{"formula": "NpK₂Cl₆", "sg": "#12", "xc": "r²SCAN+rVV10", "m*h,b [mₑ]": 13, "mh* (8° from a*) [mₑ]": 19, "mh at 8° to [001] [mₑ]": 26}
{"formula": "GaLaTeO₆", "sg": "#163", "xc": "r²SCAN", "hole eff. mass (ab plane) [mₑ]": 4.5, "c-axis hole effective mass [mₑ]": 3.5}
{"formula": "Br₃AsF₆", "sg": "#2", "xc": "r²SCAN+rVV10", "hole effective mass along a direction 14° from [111] [mₑ]": 2.8, "hole effective mass along a direction 24° from [1−10] [mₑ]": 5.8, "hole effective mass along a direction 4° from [11−1] [mₑ]": 16}
{"formula": "Li5CrBr4Cl4", "sg": "Cmmm", "xc": "r²SCAN+U", "m*h,a [mₑ]": 0.85, "c-axis hole effective mass [mₑ]": 0.89}
{"formula": "lithium tetrachloroiodate (LiICl₄)", "sg": "#14", "xc": "r²SCAN+rVV10", "hole eff. mass (18° from a) [mₑ]": 3.2, "m*h,b [mₑ]": 5.5, "effective mass of holes at 18° to the ab-plane normal [mₑ]": 7.7}
{"formula": "ordered Ga₀.₅Al₀.₅Br₂", "sg": "#52", "xc": "r²SCAN+rVV10", "c-axis hole effective mass [mₑ]": 2.6, "m*h,a [mₑ]": 3.3, "m*h,b [mₑ]": 6.0}
{"formula": "IrCa₃O₆", "sg": "#148", "xc": "r²SCAN", "hole eff. mass (ab plane) [mₑ]": 8.0, "c-axis hole effective mass [mₑ]": 7.8}
{"formula": "calcium metaphosphate (CaP₂O₆)", "sg": "#9", "xc": "r²SCAN", "hole effective mass along a direction 3° from [10−1] [mₑ]": 36, "m*h,b [mₑ]": 50}
{"formula": "NpAg₂I₈", "sg": "#12", "xc": "r²SCAN+rVV10", "mh* (5° from a*) [mₑ]": 1.4, "m*h,b [mₑ]": 1.6, "mh at 5° to [001] [mₑ]": 8.6}
{"formula": "Cu6Fe2SnS8", "sg": "P-4m2", "xc": "r²SCAN", "hole eff. mass (ab plane) [mₑ]": 0.75, "c-axis hole effective mass [mₑ]": 1.5}
{"formula": "CoGeTeO₆", "sg": "#163", "xc": "r²SCAN+U", "hole eff. mass (ab plane) [mₑ]": 5.8, "c-axis hole effective mass [mₑ]": 26}
{"formula": "V₂HfPbO₈", "sg": "#164", "xc": "r²SCAN", "hole eff. mass (ab plane) [mₑ]": 2.6, "c-axis hole effective mass [mₑ]": 1.2}
{"formula": "BaBe₂B₂O₆", "sg": "#15", "xc": "r²SCAN", "m*h,b [mₑ]": 3.8, "mh at 4° to [001] [mₑ]": 10, "mh* (4° from a*) [mₑ]": 17}
{"formula": "MoSrF₆", "sg": "#2", "xc": "r²SCAN+U", "hole effective mass along a direction 2° from [101] [mₑ]": 35}
{"formula": "V₂ScCsS₇", "sg": "#5", "xc": "r²SCAN+rVV10", "mh at 14° to [001] [mₑ]": 1.5, "m*h,b [mₑ]": 2.0, "mh* (14° from a*) [mₑ]": 3.0}
{"formula": "LaSbO3", "sg": "R3m", "xc": "r²SCAN", "hole eff. mass (ab plane) [mₑ]": 4.3, "c-axis hole effective mass [mₑ]": 6.8}
{"formula": "PbN₃Br", "sg": "#62", "xc": "r²SCAN", "c-axis hole effective mass [mₑ]": 0.69, "m*h,a [mₑ]": 0.82, "m*h,b [mₑ]": 1.5}
{"formula": "ZnScInTe3", "sg": "Pnma", "xc": "r²SCAN+rVV10", "c-axis hole effective mass [mₑ]": 0.34, "m*h,b [mₑ]": 0.48, "m*h,a [mₑ]": 1.0}
{"formula": "Y2ZnO4", "sg": "C2/m", "xc": "r²SCAN", "hole eff. mass (8° from a) [mₑ]": 1.1, "m*h,b [mₑ]": 2.6, "effective mass of holes at 8° to the ab-plane normal [mₑ]": 6.8}
{"formula": "C₁₈H₁₀N₂S₂", "sg": "#31", "xc": "r²SCAN+rVV10", "c-axis hole effective mass [mₑ]": 7.5}
{"formula": "ZnCu₂GeTeS₃", "sg": "#8", "xc": "r²SCAN", "m*h,b [mₑ]": 0.24, "effective mass of holes at 9° to the ab-plane normal [mₑ]": 1.1, "hole eff. mass (9° from a) [mₑ]": 12}
{"formula": "CdGdRbS₃", "sg": "#63", "xc": "r²SCAN+rVV10", "m*h,b [mₑ]": 0.88, "m*h,a [mₑ]": 2.3, "c-axis hole effective mass [mₑ]": 4.4}
{"formula": "Ag9Si2O8(NO3)", "sg": "P1", "xc": "r²SCAN", "hole effective mass along a direction 14° from [111] [mₑ]": 3.4, "hole eff. mass (10° from a) [mₑ]": 7.8, "hole effective mass along a direction 18° from [01−1] [mₑ]": 20}
{"formula": "InNa₂KCl₆", "sg": "#146", "xc": "r²SCAN+rVV10", "hole eff. mass (ab plane) [mₑ]": 27, "c-axis hole effective mass [mₑ]": 15}